crystal  space group  theory  calculated direct band gap [eV]
TiSi2C3  Imm2, No. 44  GW (G0W0 from r2SCAN)  1.694